First-principles data

compound & symmetry & functional & calculated E_gap [eV] \\
\hline
AuGaAl2Sb4 & Cm & r2SCAN & 0.00 \\